{"compound": "bare molybdenum (110) substrate", "system": "gain peak (mostly the C-O stretch of O bonded to C and two Mo; the lower in wavenumber of 2 such) in the infrared difference spectrum (after less before, reacting groups only, field normal to the surface, 20 cm-1 line width) of the step CoCp(CO)2 → Co(C5H5)(CO)* + CO*, computational cell 1.1 nm² in area", "method": "r²SCAN+rVV10", "remark": "not checked against measurements; the product may have lower forms", "infrared intensity gained (per cell, as that of one line of the same height) [km/mol]": 4.6}
{"compound": "bare iridium (111) substrate", "system": "gain peak (mostly the C-C stretch of CH bonded to two C and Pt) in the infrared difference spectrum (after less before, reacting groups only, field normal to the surface, 20 cm-1 line width) of the step Pt(MeCp)Me3 → C9H15Pt* + H* (Pt(MeCp)Me3 dissociates at a C-H bond of the ring's methyl), computational cell 1.0 nm² in area", "method": "r²SCAN+rVV10", "remark": "not checked against measurements; the product may have lower forms", "infrared intensity gained (per cell, as that of one line of the same height) [km/mol]": 4.2}
{"compound": "bare aluminum (111) substrate", "system": "gain peak (mostly the antisymmetric C-H stretch of CH2 bonded to C and Ru) in the infrared difference spectrum (after less before, reacting groups only, field normal to the surface, 20 cm-1 line width) of the step Ru(dmbd)(CO)3 → Ru(dmbd)(CO)2* + CO* (dmbd = 2,3-dimethylbutadiene), computational cell 1.1 nm² in area", "method": "r²SCAN+rVV10", "remark": "not checked against measurements; the product may have lower forms", "infrared intensity gained (per cell, as that of one line of the same height) [km/mol]": 2.3}
{"compound": "α-cristobalite SiO2(101) surface with 4.9 single silanol groups per nm²", "system": "gain peak (mostly the antisymmetric C-H stretch of CH3 bonded to N; the higher in wavenumber of 2 such) in the infrared difference spectrum (after less before, reacting groups only, field normal to the surface, 20 cm-1 line width) of the step Al-O-H* + Hf(NMe2)4 → Al-O-Hf(NMe2)3* + HNMe2 (earlier: AlMe3 monomer binds at O-H and loses Me as CH4, then H2O replaces the grafted group's Me with OH, releasing CH4 (twice)), computational cell 1.6 nm² in area", "method": "r²SCAN+rVV10", "remark": "not checked against measurements; the product may have lower forms", "infrared intensity gained (per cell, as that of one line of the same height) [km/mol]": 37}
{"compound": "hydroxylated monoclinic HfO2(-111), with 2.3 terminal OH and 2.3 bridging OH per nm²", "system": "gain peak (mostly the symmetric C-H stretch of CH3 bonded to In; the higher in wavenumber of 2 such) in the infrared difference spectrum (after less before, reacting groups only, field normal to the surface, 20 cm-1 line width) of the step O-H* + InMe3 → O-InMe2* + CH4, 1.3 nm² cell", "method": "r²SCAN+rVV10", "remark": "not checked against measurements; noisy force constants; the product may have lower forms", "infrared intensity gained (per cell, as that of one line of the same height) [km/mol]": 4.4}
{"compound": "bare ruthenium (0001) substrate", "system": "gain peak (mostly the umbrella of CH3 bonded to C) in the infrared difference spectrum (after less before, reacting groups only, field normal to the surface, 20 cm-1 line width) of the step Cu(acac)2 → Cu(acac)* + acac*, computational cell 1.0 nm² in area", "method": "r²SCAN+rVV10", "remark": "not checked against measurements; the product may have lower forms", "infrared intensity gained (per cell, as that of one line of the same height) [km/mol]": 10}
{"compound": "(10-10)-oriented β-Si3N4 with 4.5 NH2 and 4.5 NH surface species per nm²", "system": "gain peak (mostly the C-H stretch of CH3 bonded to N) in the infrared difference spectrum (after less before, reacting groups only, field normal to the surface, 20 cm-1 line width) of the step N-H* + Hf(NMe2)4 → N-Hf(NMe2)3* + HNMe2, computational cell 1.3 nm² in area", "method": "r²SCAN+rVV10", "remark": "not checked against measurements; the product may have lower forms", "infrared intensity gained (per cell, as that of one line of the same height) [km/mol]": 8.5}
{"compound": "amorphous InGaZnO4 surface carrying 6.9 × 10¹⁴ OH/cm²", "system": "gain peak (mostly the antisymmetric Si-H stretch of SiH2 bonded to two O) in the infrared difference spectrum (after less before, reacting groups only, field normal to the surface, 20 cm-1 line width) of the step O-SiH2(NEt2)* + H2O → O-SiH2(OH)* + HNEt2 (earlier: SiH2(NEt2)2 binds at O-H and loses NEt2 as HNEt2), computational cell 1.2 nm² in area", "method": "r²SCAN+rVV10", "remark": "not checked against measurements; one small patch, and a learned potential made the glass; the product may have lower forms", "infrared intensity gained (per cell, as that of one line of the same height) [km/mol]": 50}